First-principles data

Calculations on a Pt atom (bonded to 9 Pt at 2.77 to 3.06 Å and 2 Hf at 2.88 to 3.15 Å; 2.9 Å from the defect's centre; 0.3 Å outside the electrode's outer plane) at H on O's site (1.9 Å into the amorphous HfO2 from the electrode's outer plane) in a stack of Pt(111)/a-HfO2/Pt(111) with PBEsol ΔSCF on r2SCAN geometries (remark: atoms' shifts narrowly missed their lab check; one small model of the interface; the stack has a lower, rebuilt form; includes a wider rearrangement of the stack; atoms move off their sites) yield a Pt 4f core-level shift relative to the same atom in the defect-free structure of -0.23 eV, a Pt 4f chemical shift due to initial-state effects, relative to the same atom in the defect-free system of -0.45 eV and a core-hole screening contribution to the Pt 4f shift with respect to the same atom in the absence of the defect of 0.22 eV.